Simulation summary

Formula & Space group & Case & Theory & Result \\
\hline
YAlGeO5 & Pbam & +3.38% shear strain between [100] and [001] & HSE06+BSE & index of refraction at 589 nm (excitons included) 1.959 \\
TiPt$_2$Al$_5$ & I4/mmm & under uniaxial strain of -2.4% in the [100] direction & r²SCAN & unit-cell parameter c 14.99 Å; density 7.952 g/cm³; mean distance to the closest neighbouring atom 2.592 Å; minimum distance from Pt to its nearest neighbors 2.514 Å; maximum first-shell bond length around platinum 2.857 Å; average strain perpendicular to the loading direction 0.650 % \\